{"compound": "beta-Ga2O3", "system": "vacancy-sulfur pair (VO–SO), charge state +1, total spin 1/2, O sites with CN = 3 (avg. O–Ga 1.91 Å) and CN = 3 (avg. 1.91 Å), point group ≈ C1", "method": "DD-PBE0 on HSE06 geometries", "remark": "this charge is never the stable one", "net spin on all the Ga atoms [electrons]": 0.61, "net spin on all the O atoms [electrons]": 0.32, "net spin on all the S atoms [electrons]": 0.07}